Simulation summary

Task: estimate the r2SCAN+rVV10 result for pseudomorphic Ru on Nb(110) (2 monolayers).
Answer: electron work function 4.79 eV, nearest-neighbor distance from the first layer to substrate Nb 2.66 angstrom, first-layer Bader charge per atom -0.35 e, top-layer spin magnetic moment per atom (Hirshfeld, absolute value) 0.92 μB and ε_d − E_F (top layer) -1.25 eV

Q: What does RPBE on rescaled PBEsol geometries give for a freestanding 0.39 nm (100) film of Pt [Fm-3m] (2 atomic layers) (remark: this method missed its lab check on elements' work functions)?
A: The Φ is 5.56 eV.

Q: What does rev-vdW-DF2 give for Ag adatom on a free-standing 1H-TaS2 monolayer with a V_S2 column vacancy (top and bottom S of the same column missing) (where it lands, in a periodic sheet of 46 atoms)?
A: The Φ (atom side) is 5.74 eV.

Task: estimate the rev-vdW-DF2 result for single Ti atom on freestanding pristine monolayer NbS2 in the 1H phase (where it lands, in a periodic sheet of 48 atoms).
Answer: Φ (atom side) 5.42 eV

Task: estimate the rev-vdW-DF2 result for CH3C on Ni-terminated delta-Ni2Si(100), cell setting b < a < c (1.05 nm² cell).
Answer: Φ at 9.6 adsorbates per nm² 3.43 eV and q_Bader per adsorbate (average, 9.6 nm⁻²) -0.78 e

Task: estimate the r2SCAN meta-GGA result for a freestanding 0.64 nm (110) film of IrAl [Pm-3m] (3 atomic layers, with 7.9 H atoms/nm² adsorbed in an ordered layer on the top face) (remark: this method missed its lab check on elements' work functions).
Answer: average work function of the top and bottom surfaces 5.20 eV

Q: What does rev-vdW-DF2 give for an adlayer of NiCp on Ni(111) (0.85 nm² cell)?
A: The Φ at 1.2 adsorbates per nm² is 4.56 eV, the q_Bader per adsorbate (average, 1.2 nm⁻²) is 0.16 e, the Φ at 2.4 adsorbates per nm² is 4.04 eV, the q_Bader per adsorbate (average, 2.4 nm⁻²) is -0.11 e, the Φ at 3.5 adsorbates per nm² is 3.80 eV and the q_Bader per adsorbate (average, 3.5 nm⁻²) is -0.22 e.

Q: What does r2SCAN+rVV10 give for an Pd(111) substrate with a pseudomorphic W coating (2 monolayers) (remark: the slab's magnetism may be an artefact)?
A: The electron work function is 5.42 eV, the nearest-neighbor distance from the first layer to substrate Pd is 2.71 angstrom, the first-layer Bader charge per atom is 0.33 e, the top-layer spin magnetic moment per atom (Hirshfeld, absolute value) is 0.01 μB and the ε_d − E_F (top layer) is 0.20 eV.